First-principles data

## rhombohedral Tl<sub>3</sub>AsSe<sub>3</sub> (thallium arsenic selenide) in R3m, #160
PBE results
hole effective mass (harmonic mean over directions): 0.458 m_0

## rhombohedral AlInO<sub>3</sub> in R3c, #161
LDA results
hole effective mass (harmonic mean over directions): 2.536 m_0
Hill shear modulus: 108.0 GPa
E<sub>Hill</sub>: 273.4 GPa
elastic stiffness coefficient c<sub>11</sub>: 400.8 GPa
elastic stiffness coefficient c<sub>12</sub>: 167.2 GPa

## monoclinic GeSi<sub>2</sub>N<sub>4</sub> in Pm, #6, -1% biaxial strain in the (100) plane
RPBE results
hole effective mass (harmonic mean over directions): 1.230 m_0

## monoclinic YScNb<sub>2</sub>O<sub>8</sub> in P2, #3, +1.5% biaxial strain in the (001) plane
PBEsol results
hole effective mass (harmonic mean over directions): 1.886 m_0
E(ε) − E(0): 2.138 meV atom⁻¹
mean in-plane stress σ<sub>∥</sub> (positive = tensile): 2.364 GPa

## rhombohedral Li<sub>2</sub>TaNbS<sub>6</sub> in R3, #146
PW91 results
hole effective mass (harmonic mean over directions): 0.753 m_0

## cubic KSrHfBiO<sub>6</sub> in F-43m, #216, +2.25% biaxial strain in the (001) plane
LDA results
hole effective mass (harmonic mean over directions): 1.374 m_0

## monoclinic In<sub>2</sub>GaAlS<sub>6</sub> in Cm, #8
PBEsol results
remark: doubtful
hole effective mass (harmonic mean over directions): 0.680 m_0

## GaB3N3P in Pmm2
SCAN results
remark: doubtful
hole effective mass (harmonic mean over directions): 0.622 m_0